| compound | case | functional | remark | result |
|---|---|---|---|---|
| chlorine-on-oxygen substitutional defect in InGaZnO₄ (amorphous) | at an O site originally bonded to Ga at 1.93 Å, Zn at 1.95 Å, Ga at 1.97 Å, Fermi level at the conduction band minimum, against ½Cl2 and ½O2 | DFT-r2SCAN | a learned potential made the glass; not checked against measurements; one site in one model | ΔE_f (charge +1) 0.69 eV |
| amorphous SiO2 with 4.1 OH per nm² | bis(2,4-dimethylpentadienyl)ruthenium adsorbed on a full inhibitor layer of (dimethylamino)trimethylsilane (bound by SiMe3(NMe2) + H* → SiC3H9* + C2H7N; 2.8 per nm²), less one molecule per cell,, 1.45 nm² cell, gas at 10 Pa | transition-state theory on HSE06-D3(BJ)//r2SCAN+rVV10 | not checked against measurements; one patch of a glass that a learned potential made; the slab has a lower form; with estimated vibrations | log₁₀ of the equilibrium fractional surface coverage of the undissociated molecule at 250 °C, reactions excluded -8.0 |